First-principles data

the Ti-Ta-Mo compound TiTa2Mo in F-43m was studied in RPA@r²SCAN, where its enthalpy of formation equals 0.02 eV atom⁻¹.
Within MS-PBEl, HfPdAgGa in F-43m is found to have an enthalpy of formation of -0.47 eV atom⁻¹.
Within LAK, ordered Mg0.75Zn0.25Se0.75Te0.25 in Cm (remark: doubtful: it includes the strain energy of another functional's geometry) is found to have an enthalpy of formation of -1.16 eV atom⁻¹.
CaZnGeS4 in I-4 was studied in mBEEF, where its enthalpy of formation equals -1.08 eV atom⁻¹.